First-principles data

Task: estimate the DFT (r2SCAN) result for Sn replacing In near the interface of an amorphous HfO$_2$ layer on amorphous In$_2$O$_3$ (z = 3.0 Å into amorphous In$_2$O$_3$, with z = 0 at interface 1) (remark: one site in one model; a metastable level in HSE06; the glass itself may hold the carrier; includes a wider rearrangement of the stack; the same calculation in HSE06 missed its lab check).
Answer: transition level above valence band of amorphous In2O3 (+3/+2) 0.93 eV

Task: estimate the PBE0-D3(BJ)//ωB97X-D3(BJ) result for the gas-phase dissociative electron attachment e⁻ + In(allyl)Me → InMe + allyl⁻ (remark: not checked against measurements).
Answer: thermochemical threshold energy at 0 K 0.14 eV

Q: What does BEEF-vdW on rescaled rev-vdW-DF2 geometries give for P substituting for one W atom at a depth of 5.1 Å in Si-terminated tetragonal WSi$_2$(112) (remark: the same calculation in rev-vdW-DF2 missed its lab check on pure metals)?
A: The substitution energy (P taken from gaseous PH3 minus 3/2 H2, W returned to solid W) is 3.88 eV.

Task: estimate the r2SCAN-D4//ωB97X-D3(BJ) result for the gas-phase dissociative electron attachment e⁻ + SiF2(OEt) → SiF(OEt)⁻ + F (remark: not checked against measurements).
Answer: thermochemical threshold energy at 0 K 4.58 eV

Q: What does LAK on r2SCAN geometries give for an O atom (bonded to 2 In and 1 Ga; 2.49 Å from the defect) at interstitial H (charge -1; as H on metal; nearest metals Zn at 1.7 Å, Zn at 1.8 Å, In at 2.1 Å, In at 3.1 Å and In at 3.3 Å) in amorphous indium gallium zinc oxide with an atomic ratio of In:Ga:Zn = 2:1:1 (remark: such values missed their lab check; a learned potential made the glass; usually not the lowest form at this charge)?
A: The quadrupole coupling C_Q of ¹⁷O is 4.28 MHz.

Task: estimate the HSE06-D3(BJ)//r2SCAN+rVV10 result for the reaction CoCp2 → Co(C5H5)* + C5H5* (CoCp2 = bis(cyclopentadienyl)cobalt) on OH-covered Cu$_2$O(100) (5.6 bridging OH per nm²), a model for native Cu oxide (in-plane cell area 1.43 nm²) (remark: not checked against measurements).
Answer: reaction energy (from the separated reactants to the adsorbed products) 0.23 eV

Q: What does HSE06-D3(BJ)//r2SCAN+rVV10 with a ωB97M-V cluster correction give for the etch step (*Si)2SiCl2 + Cl(g) → (*Si)SiCl3 + *Si• (Cl• breaking the Si-Si back bond; once the site has reacted with 1 HCl) on H-terminated Si(100)-(2×1), one H per dimer atom (1.18 nm² slab cell) (remark: not checked against measurements; the path was followed in a higher electronic state; without the halogen atom's spin-orbit coupling)?
A: The reaction energy (from the separated reactants to the product) is -1.89 eV.

Task: estimate the r2SCAN+rVV10 result for the reaction Ga(OiPr)3* → Ga vacancy + Ga(OiPr)3(g) at a top Ga atom (originally bonded to 3 F and 2 O) on fluorinated β-Ga$_2$O$_3$ (010) surface with an F coverage of 11.6 nm⁻² (1.37 nm² slab cell) (remark: not checked against measurements; a state may be metastable; the surface is metastable, as it has a lower form).
Answer: desorption energy of the etch product 5.67 eV

Q: What does RPBE//r2SCAN+rVV10 give for an inhibitor layer of thiophene (bound by thiophene → C4H3S* + ½ H2) on pristine Cu(111) (in-plane cell area 1.48 nm²) (remark: r2SCAN+rVV10 missed its lab check on layers' densities and losses)?
A: The reaction energy per added molecule (from 0 to 0.7 per nm²) is 1.12 eV, the reaction energy per added molecule (from 0.7 to 1.3 per nm²) is 1.03 eV, the reaction energy per added molecule (from 1.3 to 2 per nm²) is 1.14 eV, the reaction energy per added molecule (from 2 to 2.7 per nm²) is 1.13 eV, the reaction energy per added molecule (from 2.7 to 3.4 per nm²) is 1.20 eV and the reaction energy per added molecule (from 3.4 to 4 per nm²) is 1.42 eV.

Q: What does DFT (r2SCAN) give for an O atom (bonded to 2 In and 2 Zn; 3.63 Å from the defect) at interstitial H (charge +1; as a hydroxyl; nearest metals Ga at 2.4 Å, Zn at 2.6 Å, In at 2.6 Å, Ga at 2.7 Å and Zn at 2.9 Å) in amorphous indium gallium zinc oxide with an atomic ratio of In:Ga:Zn = 1:3:2 (remark: such values missed their lab check; a learned potential made the glass)?
A: The quadrupole coupling C_Q of ¹⁷O is -2.31 MHz and the field-gradient asymmetry η is 0.47.

Task: estimate the harmonic transition-state theory on RPBE//rev-vdW-DF2 result for the CNH* → NH* + C* step on silicon-terminated C54-TiSi$_2$(111) (remark: the surface itself rearranges).
Answer: log10 of the forward rate constant in s⁻¹ (200 °C) 7.8, log10 of the forward rate constant in s⁻¹ (300 °C) 8.8, log10 of the forward rate constant in s⁻¹ (400 °C) 9.5 and log10 of the backward rate constant in s⁻¹ (300 °C, per site at unit coverages) -0.6

Q: What does DFT (PBEsol) give for Ge migration by the vacancy mechanism in α-Ti [P63/mmc] (path: the lowest for long-range travel within one plane, on Ti's site, paired with a vacancy of Ti) (remark: a rival form or path lies close; this method missed its lab check)?
A: The lowest principal value of the saddle's elastic dipole less the ground state's orientation average (positive if it expands the crystal) is -2.1 eV, the middle principal value of the saddle's elastic dipole less the ground state's orientation average (positive if it expands the crystal) is -0.9 eV and the highest principal value of the saddle's elastic dipole less the ground state's orientation average (positive if it expands the crystal) is 9.1 eV.

Q: What does optB88-vdW//rev-vdW-DF2 give for Br atom transfer from adsorbed Al(CH$_3$)Br$_2$ to the Al-terminated Al$_3$Ti(110) surface, leaving Al(CH$_3$)Br* (remark: this method puts whole depositions too far uphill)?
A: The reaction energy (each species adsorbed separately) is 0.14 eV.

Q: What does a collision-limit estimate on PBE0-D3(BJ) give for the gas-phase reaction LaCp3(NH2Me) → LaCp3 + MeNH2 (remark: not checked against measurements)?
A: The log10 of an upper bound on the high-pressure rate constant in s⁻¹ (200 °C) is 8.8, the log10 of an upper bound on the high-pressure rate constant in s⁻¹ (300 °C) is 10.4 and the log10 of an upper bound on the high-pressure rate constant in s⁻¹ (400 °C) is 11.4.

Task: estimate the DD-RSH-CAM + a hydrogenic model with r2SCAN's band mass result for Au$_\text{i}$ in gallium(III) nitride (GaN) (remark: a lower state may be missing; spin-orbit coupling matters here, and is left out; less sure for a partly filled d or f shell; this method missed its lab check).
Answer: transition level above valence band (+1/0) 3.61 eV and transition level below conduction band (+1/0) 0.03 eV

Q: What does r2SCAN+rVV10 give for Mo(CO)6 adsorbed on a full inhibitor layer of 1,3-dimethylimidazol-2-ylidene (bound by IMe → IMe*; 0.9 per nm²) on amorphous Al$_2$O$_3$ surface with an OH density of 7.2 nm⁻² (in-plane cell area 1.11 nm²) (remark: not checked against measurements; one patch of a glass that a learned potential made; the slab has a lower form)?
A: The molecular adsorption energy (negative if bound) is -0.87 eV.

Task: estimate the r2SCAN+rVV10 result for Hf$_{0.5}$Zr$_{0.5}$O$_2$:Ce (Pca2₁, Ce on 18.8% of cation sites) (zero stress, single Hf$_{13}$Zr$_{13}$Ce$_6$O$_{64}$ SQS, single domain, axis 1 ∥ long axis, axis 3 ∥ P (fluorite reference)) (remark: not checked against measurements).
Answer: elastic constant C44 81 GPa, elastic constant C55 76 GPa and elastic constant C66 108 GPa

Q: What does r2SCAN+rVV10 give for the etch step (*CH2)(*O)2SiF + HF(g) + HF(g) → (*O)2SiF2 + *CH3 + HF(g) (HF breaking the Si-C back bond, with a second HF as the proton's relay; CH2 in place of one of the site's O neighbours) on silanol-terminated alpha-cristobalite SiO$_2$ (101) surface, 4.9 OH nm⁻², all single silanols (1.63 nm² slab cell) (remark: other bonds change too)?
A: The length of the new Si-F bond in the product is 1.57 Å and the length of the new C-H bond in the product is 1.08 Å.

Q: What does r2SCAN+rVV10 give for the band of the bend of CH bonded to three C (the higher in wavenumber of 2 such; 24 modes per cell) on diamond(100)-(2×1), with one H on each dimer atom (1.0 nm² per periodic cell)?
A: The harmonic wavenumber (intensity-weighted mean) is 1237 cm-1 and the harmonic wavenumber with D in place of H is 1023 cm-1.

Task: estimate the r2SCAN-D4//ωB97X-D3(BJ) result for the gas-phase dissociation InH2(NMe2) → InH(NMe2) + H (remark: not checked against measurements).
Answer: bond dissociation energy at 0 K 2.93 eV

Q: What does a mean-field microkinetic model on RPBE//rev-vdW-DF2 (worse than guessing on published processes) give for rhodium thermal ALD on Rh(211), metal precursor dicarbonyl(cyclopentadienyl)rhodium(I), co-reactant H$_2$O (doses: 10 Pa for 2 s then 100 Pa for 10 s, with 5 s purges) (remark: this model missed its lab check; every site acts as a step edge in the model; the precursor already loosens a ligand as it lands; the model has no sink for the precursor's carbon, so any that stays limits growth; self-limited growth)?
A: The net Rh growth per cycle (300 °C) is 3.4 atoms/nm² and the net Rh growth per cycle (400 °C) is 3.4 atoms/nm².

Task: estimate the ωB97M-V/SMD//B3LYP-D4 with 12 explicit outer waters result for the aqueous equilibrium [Sb(OH)3] + NO3⁻ + H⁺ ⇌ [Sb(NO3)(OH)2(H2O)] (ligand, in any protonation state: nitrate) (remark: not checked against measurements, and ωB97M-V/SMD's mean absolute error on binding constants is 1.8 log units).
Answer: log10 of the equilibrium constant at 25 °C -0.1 and standard Gibbs energy of reaction at 25 °C 0.7 kJ/mol

Q: What does transition-state theory on r2SCAN+rVV10 give for the reaction O-[C5H13O2Si]* + Hf(NMe2)4 → O-Hf(NMe2)3* + [C5H13O2Si]NMe2 (Hf(NMe2)4 = tetrakis(dimethylamido)hafnium) at a full inhibitor layer of trimethoxy(propyl)silane (bound by Si(nPr)(OMe)3 + H* → SiC5H13O2* + CH4O; 1.6 per nm²), less one molecule per cell, on amorphous Ta2O5 with 4.7 OH per nm² (1.27 nm² cell, gas at 10 Pa) (remark: not checked against measurements; from a constrained structure, not a true saddle; one patch of a glass that a learned potential made; other bonds change too; the slab has a lower form; with estimated vibrations)?
A: The log10 of the net rate per site in s⁻¹, ignoring competing reactions (150 °C) is -14.3, the log10 of the net rate per site in s⁻¹, ignoring competing reactions (250 °C) is -12.8 and the log10 of the net rate per site in s⁻¹, ignoring competing reactions (350 °C) is -11.9.

Task: estimate the a collision-limit estimate on CCSD(T)//PBE0-D3(BJ) result for the gas-phase reaction ZrCl3(OSiH3) → ZrCl2(OSiH3) + Cl (remark: not checked against measurements).
Answer: log10 of an upper bound on the high-pressure rate constant in s⁻¹ (200 °C) -34.7, log10 of an upper bound on the high-pressure rate constant in s⁻¹ (300 °C) -25.5 and log10 of an upper bound on the high-pressure rate constant in s⁻¹ (400 °C) -19.0

Q: What does PBE0-D3(BJ)/SMD//B3LYP-D4 give for the aqueous cleavage of the Ti-N bond of Ti(NH2)3-NHTi(NH2)3 (a cluster model of a nitrogen-rich nitride of Ti) by acid hydrolysis with H3O⁺ (explicit solvation by 3 extra waters, 1 molar etchant, hydrolytic mechanism) (remark: this method missed its lab check; the change with temperature is unreliable; the metal has fewer neighbors than in many solids, so may react far more easily than its film; the metal may hold too few waters; ωB97M-V's barriers on metals are below measured ones; forms with a further bridge, which can be much lower, were left out)?
A: The log10 of the Eyring rate per bond in s⁻¹ (80 °C, 1 mol/L of etchant) is 6.4 and the log10 of the Eyring rate per bond in s⁻¹ (160 °C, 1 mol/L of etchant) is 7.6.

Task: estimate the hybrid DFT (HSE06) result for a vacancy of N next to interstitial H in beta-Si3N4 [P63/m] (charge -3, spin 1/2, on the N site with 3 Si at a mean 1.74 Å, about Cs symmetry).
Answer: net spin on all the H atoms 0.01 electrons, net spin on all the N atoms 0.30 electrons and net spin on all the Si atoms 0.68 electrons

Q: What does LAK + Landauer transport give for the Σ11 (113)[1-10] symmetric tilt grain boundary in CsCl-type RhAl (remark: the same calculation in r2SCAN missed its lab check on pure metals' clean boundaries)?
A: The specific resistance is 2.36 fΩ m², the mean electron reflection probability is 50.0 % and the Landauer conductance per area is 0.2122 ×10¹⁵ S/m².

Q: What does HISS give for N occupying the oxygen site in a-InGaZnO$_4$ (at an O site originally bonded to Ga at 1.93 Å, Zn at 1.95 Å, Ga at 1.97 Å) (remark: a learned potential made the glass; not checked against measurements, and a related check on crystals missed; a single hole may be bound too weakly; one site in one model)?
A: The transition level below conduction band (0/-1) is 0.59 eV and the transition level above valence band (0/-1) is 2.97 eV.

Q: What does DFT (r2SCAN) give for AlN (wurtzite), Dy content 4.17% of cation sites (unstressed, one Al$_{46}$Dy$_2$N$_{48}$ SQS, +P to −P along the lowest unconstrained path located, 48 f.u. switched) (remark: not checked against measurements)?
A: The switching barrier is 80.1 meV per formula unit.

Task: estimate the r2SCAN+rVV10 result for the reaction Si-Si + NH3 → Si-NH2 + H-Si of one molecule with one Si-Si bond in a-SiC:H (42 at.% H, Si$_{40}$C$_{44}$H$_{60}$) (at one 2.39 Å bond picked for a low transition state, with the attacked Si bonded to 2 C and 2 Si, and the leaving Si to 1 H, 2 C and 1 Si at angles of 98°, 116° and 116° to the bond, in the product) (remark: the glass is a bond-switching model).
Answer: distance from the attacked Si to the leaving Si 3.60 Å, distance from the attacked Si to the molecule's N 1.74 Å, distance from the molecule's N to the transferred H 2.37 Å and distance from the leaving Si to the transferred H 1.48 Å

Q: What does ωB97M-V//ωB97X-D3(BJ) give for the Cl-loss channel forming Si(OH)⁻ in DEA to gaseous SiCl(OH) (remark: not checked against measurements)?
A: The thermochemical threshold energy at 0 K is 4.43 eV.

Task: estimate the scalar-relativistic PBE0 result for an isolated system of one neutral molybdenum atom and one neutral tantalum atom (lowest state found, referenced to the free atoms) (remark: not checked against measurements).
Answer: interaction energy (0.35 Å apart) 10255.3 eV, interaction energy (0.4 Å apart) 7023.8 eV, interaction energy (0.45 Å apart) 4916.7 eV, interaction energy (0.5 Å apart) 3456.0 eV, interaction energy (0.6 Å apart) 1816.4 eV and interaction energy (0.7 Å apart) 1030.4 eV